La₄SiPSe₂ (P2/m, No. 10) was studied in r2SCAN+rVV10, where its unscreened plasma energy of free electrons equals 3.24 eV, its least unscreened plasma energy over polarisations equals 3.17 eV, its lowest plasmon equals 0.89 eV, its width of clear window above plasmon equals 0.00 eV, its sunlight absorbed by an opaque piece equals 67 % and its daylight through a 10 nm film equals 56 %.
Na₂PdTeO₆ (P3̄1c, No. 163) was studied in r2SCAN meta-GGA, where its electrons per atom (filled shells, Pd 4d) equals 7.9, its band centre from the valence band top (filled shells, Pd 4d) equals -3.52 eV, its electrons per atom (filled shells, Te 5s) equals 0.8, its band centre from the valence band top (filled shells, Te 5s) equals -9.51 eV, its electrons per atom (filled shells, Te 5p) equals 1.3 and its band centre from the valence band top (filled shells, Te 5p) equals -5.40 eV.